DFT results

Formula & Space group & Case & Theory & Volume [Å³ per atom] \\
\hline
Ba-Cd-Cu compound BaCdCu & P-6m2 & - & r2SCAN+D3(BJ)-ATM & 28.8 \\
In4AlSb3P2 & Cm & - & LDA & 28.9 \\
Ga2AlN3 & Imm2 & +1% biaxial strain in the (001) plane & r2SCAN & 11.2 \\
Pt-Pd-Cu compound PtPd₂Cu & P4/mmm & - & EAM (force field) & 13.9 \\